According to LAK with a full core hole on r2SCAN geometries, an O atom (neighbours Ga at 1.86 Å (which has 5 O), Zn at 1.97 Å (4 O), Zn at 2.14 Å (5 O), In at 2.20 Å (5 O)) in amorphous InGaZnO4 (defect-free, quenched sample 6, 1 eV broadening, energy scale calibrated to ZnO's measured peak) (remark: such values missed their lab check; a learned potential made the glass) has an O K-edge onset energy (σ = 0.25 Mb) of 532.33 eV, an O K-edge XAS centroid (528–548 eV) of 538.56 eV, an energy position of peak 1 of 3 in the O K-edge X-ray absorption near-edge structure of 535.0 eV, an energy of the 2nd of 3 peaks in the O K-edge XANES of 537.4 eV and an energy of the 3rd of 3 absorption maxima at the oxygen K edge of 539.7 eV.